Simulation summary

MoHfN2 (P-6m2), neutral Vac_Mo center, simulation box of 32 atoms by PBE => D(E) averaged from about 0.4 eV below to about 0.4 eV above E_F 0.476 states/eV per atom
MgTe (P63mc) by PBE0@PBE => computed VBM–CBM gap 3.8 eV; vs experimental value: MgTe (zincblende, F-43m): band gap = 3.4 eV (direct, low temperature)